Simulation summary

| compound | symmetry | system | method | computed energy gap [eV] |
|---|---|---|---|---|
| PdAu | R-3m | (11-20) surface, 4.2 Å film | PBEsol | 0.0 |